Calculated properties

Formula	System	Method	Remark	Quadrupole coupling C_Q of ¹⁷O [MHz]	Field-gradient asymmetry η
amorphous InGaZnO4 (cooled at 270 K/ps)	O atom (bonded to 1 In, 1 Ga and 1 Zn; 2.79 Å from the defect) at interstitial H (charge +1; as a hydroxyl; nearest metals Zn at 2.4 Å, In at 2.6 Å, Ga at 2.6 Å, In at 2.8 Å and In at 2.9 Å)	r2SCAN	such values missed their lab check; a learned potential made the glass	5.39	0.84